With PBEsol at r2SCAN's lattice, we obtain for a pair made of a Sc substitutional on Si and a Mg substitutional on Si in 4H-SiC (space group #186) (4H polytype, charge -1, Cs symmetry, local vibrational mode: the 2nd highest of 3, mostly of atoms other than the defect's Mg, in a phonon gap) (remark: its lab check passed, but had no case like this; the ground state's spin is unsure) a harm. freq. of 664 cm-1.

Calculations on diffusion of the pair of substitutional S and a vacancy on Si sites along the coincidence interface of tetragonal WSi2(110) with Ta-terminated WC-type TaN(0001) (4:9 supercell match, relative rotation 0.2°, with the strain (3.1% and 2.3%) applied to TaN) with r²SCAN (remark: this method missed its lab check; an idealized interface) yield a migration barrier Em, [-111] direction of 2.73 eV, an Ea for in-plane migration perpendicular to [-111] of 2.73 eV, a lowest-direction migration energy relative to bulk of 1.46 eV and a migration barrier in the easiest direction minus the bulk's, plus the segregation energy of -0.64 eV.

With rev-vdW-DF2//r2SCAN+rVV10, we obtain for the reaction O-H* + SiH2(NEt2)2 → O-SiH2(NEt2)* + HNEt2 (first ligand exchange) on hydroxylated TiO2 (anatase) (001), 4.7 terminal OH/nm^2 (lateral cell area of 1.28 nm²) (remark: r2SCAN+rVV10 missed its lab check on barriers; a barrierless path may exist; a higher saddle may lie on the way; the saddle covers only a later part of the step) a forward barrier from the beginning of the reaction path of 0.09 eV, an ETS relative to separated reactants of -0.92 eV and a ΔE‡_overall, largest rise from any state to a subsequent one, desorption step included of 0.38 eV.

Calculations on oxygen-vacancy–hydrogen complex near the interface of an amorphous Al2O3 film on amorphous SiO2 (z = 2.6 Å into amorphous Al2O3, with z = 0 at interface 1) with r²SCAN (remark: one site in one model; not checked against measurements) yield an Eb(H) at constant q = +1 (vs. free H atom, Eb > 0 means bound) of 3.69 eV.